Computed values

DFT (r2SCAN) gives As1 In1 Pt5 [P4/mmm] a Pt 5d PDOS at E_F (states/eV/Pt atom) of 0.12, an In 5s PDOS at E_F (states/eV/In atom) of 0.036, an In 5p PDOS at E_F (states/eV/In atom) of 0.10, an As 4s PDOS at E_F (states/eV/As atom) of 0.024 and an As 4p PDOS at E_F (states/eV/As atom) of 0.089.
DFT (r2SCAN) predicts that Cu1 Pt1 Y1 [P-6m2] has an Y 4d PDOS at E_F (states/eV/Y atom) of 0.80, a Pt 5d PDOS at E_F (states/eV/Pt atom) of 0.21 and a Cu 3d PDOS at E_F (states/eV/Cu atom) of 0.11.
DFT (r2SCAN) predicts that Ca2 Ga1 Ge4 Pd3 [P-4m2] has a Ca 3d PDOS at E_F (states/eV/Ca atom) of 0.29, a Pd 4d PDOS at E_F (states/eV/Pd atom) of 0.28, a Ga 4s PDOS at E_F (states/eV/Ga atom) of 0.030, a Ga 4p PDOS at E_F (states/eV/Ga atom) of 0.16, a Ge 4s PDOS at E_F (states/eV/Ge atom) of 0.068 and a Ge 4p PDOS at E_F (states/eV/Ge atom) of 0.48.
r²SCAN+rVV10 gives Ir1 Ni2 Te6 [P-31m] a Ni 3d PDOS at E_F (states/eV/Ni atom) of 0.36, an Ir 5d PDOS at E_F (states/eV/Ir atom) of 0.20, a Te 5s PDOS at E_F (states/eV/Te atom) of 0.018 and a Te 5p PDOS at E_F (states/eV/Te atom) of 0.36.
DFT (r2SCAN) predicts that Al6 Pd1 Si2 [P-62m] has a Pd 4d PDOS at E_F (states/eV/Pd atom) of 0.11, an Al 3p PDOS at E_F (states/eV/Al atom) of 0.17 and a Si 3p PDOS at E_F (states/eV/Si atom) of 0.11.
DFT (r2SCAN) predicts that Mn1 Sn2 Y2 [C2/m] has an Y 4d PDOS at E_F (states/eV/Y atom) of 0.46, a Mn 3d PDOS at E_F (states/eV/Mn atom) of 0.20, a Sn 5s PDOS at E_F (states/eV/Sn atom) of 0.010 and a Sn 5p PDOS at E_F (states/eV/Sn atom) of 0.13.
DFT (r2SCAN) gives Al3 Ba1 Ir2 [Cmcm] a Ba 5d PDOS at E_F (states/eV/Ba atom) of 0.54, an Ir 5d PDOS at E_F (states/eV/Ir atom) of 0.43 and an Al 3p PDOS at E_F (states/eV/Al atom) of 0.30.
DFT (r2SCAN) gives Pd1 Y2 Zn2 [C2/m] an Y 4d PDOS at E_F (states/eV/Y atom) of 0.99, a Pd 4d PDOS at E_F (states/eV/Pd atom) of 0.13 and a Zn 3d PDOS at E_F (states/eV/Zn atom) of 0.010.
r²SCAN+rVV10 gives Bi5 La3 Y1 [P63/mcm] a La 5d PDOS at E_F (states/eV/La atom) of 0.18, a La 4f PDOS at E_F (states/eV/La atom) of 0.086, an Y 4d PDOS at E_F (states/eV/Y atom) of 0.28, a Bi 6s PDOS at E_F (states/eV/Bi atom) of 0.012 and a Bi 6p PDOS at E_F (states/eV/Bi atom) of 0.41.
DFT (r2SCAN) predicts that Ni2 Sc1 Ti2 [P4/mbm] has a Sc 3d PDOS at E_F (states/eV/Sc atom) of 1.14, a Ti 3d PDOS at E_F (states/eV/Ti atom) of 0.85 and a Ni 3d PDOS at E_F (states/eV/Ni atom) of 0.38.
DFT (r2SCAN) gives La1 Pt1 [Pnma] a La 5d PDOS at E_F (states/eV/La atom) of 0.70, a La 4f PDOS at E_F (states/eV/La atom) of 0.065 and a Pt 5d PDOS at E_F (states/eV/Pt atom) of 0.091.
DFT (r2SCAN) gives Sc4NSe3 [Cmmm] a Sc 3d PDOS at E_F (states/eV/Sc atom) of 0.75, a N 2p PDOS at E_F (states/eV/N atom) of 0.041 and a Se 4p PDOS at E_F (states/eV/Se atom) of 0.072.
DFT (r2SCAN) gives Ba2 Cu5 Zn12 [R-3m] a Ba 5d PDOS at E_F (states/eV/Ba atom) of 0.82, a Cu 3d PDOS at E_F (states/eV/Cu atom) of 0.073 and a Zn 3d PDOS at E_F (states/eV/Zn atom) of 0.007.
DFT (r2SCAN) predicts that As3 Y5 [P63/mcm] has an Y 4d PDOS at E_F (states/eV/Y atom) of 0.96, an As 4s PDOS at E_F (states/eV/As atom) of 0.005 and an As 4p PDOS at E_F (states/eV/As atom) of 0.076.
DFT (r2SCAN) gives In4 Mg2 Y3 [C2/m] an Y 4d PDOS at E_F (states/eV/Y atom) of 0.94, an In 5s PDOS at E_F (states/eV/In atom) of 0.016 and an In 5p PDOS at E_F (states/eV/In atom) of 0.31.
r²SCAN+rVV10 predicts that SiTe [P-3m1] has a Si 3p PDOS at E_F (states/eV/Si atom) of 0.077, a Te 5s PDOS at E_F (states/eV/Te atom) of 0.005 and a Te 5p PDOS at E_F (states/eV/Te atom) of 0.053.
DFT (r2SCAN) gives Cu2 La4 Ni5 [P2/m] a La 5d PDOS at E_F (states/eV/La atom) of 0.46, a La 4f PDOS at E_F (states/eV/La atom) of 0.058, a Ni 3d PDOS at E_F (states/eV/Ni atom) of 0.35 and a Cu 3d PDOS at E_F (states/eV/Cu atom) of 0.059.
DFT (r2SCAN) predicts that Fe8Ge [I4/mmm] has a Fe 3d PDOS at E_F (states/eV/Fe atom) of 0.64, a Ge 4s PDOS at E_F (states/eV/Ge atom) of 0.059 and a Ge 4p PDOS at E_F (states/eV/Ge atom) of 0.28.
r²SCAN+rVV10 gives As1 Po3 Tl3 [R3m] a Tl 6s PDOS at E_F (states/eV/Tl atom) of 0.003, a Tl 6p PDOS at E_F (states/eV/Tl atom) of 0.018, an As 4s PDOS at E_F (states/eV/As atom) of 0.004, an As 4p PDOS at E_F (states/eV/As atom) of 0.012 and a Po 6p PDOS at E_F (states/eV/Po atom) of 0.063.
DFT (r2SCAN) predicts that Cu1 Ni2 [Immm] has a Ni 3d PDOS at E_F (states/eV/Ni atom) of 1.48 and a Cu 3d PDOS at E_F (states/eV/Cu atom) of 0.21.
DFT (r2SCAN) gives In4 Pt3 Sr2 [P-62m] a Sr 4d PDOS at E_F (states/eV/Sr atom) of 0.35, a Pt 5d PDOS at E_F (states/eV/Pt atom) of 0.21, an In 5s PDOS at E_F (states/eV/In atom) of 0.057 and an In 5p PDOS at E_F (states/eV/In atom) of 0.46.
DFT (r2SCAN) gives Mo1 Sn1 V4 [P4/mmm] a V 3d PDOS at E_F (states/eV/V atom) of 0.68, a Mo 4d PDOS at E_F (states/eV/Mo atom) of 0.26, a Sn 5s PDOS at E_F (states/eV/Sn atom) of 0.058 and a Sn 5p PDOS at E_F (states/eV/Sn atom) of 0.13.
DFT (r2SCAN) predicts that hexagonal Laves phase PrOs2 has a Pr 5d PDOS at E_F (states/eV/Pr atom) of 0.38 and an Os 5d PDOS at E_F (states/eV/Os atom) of 1.16.
DFT (r2SCAN) predicts that Au3 Bi1 Ca1 [Cmcm] has a Ca 3d PDOS at E_F (states/eV/Ca atom) of 0.38, an Au 5d PDOS at E_F (states/eV/Au atom) of 0.082, a Bi 6s PDOS at E_F (states/eV/Bi atom) of 0.018 and a Bi 6p PDOS at E_F (states/eV/Bi atom) of 0.71.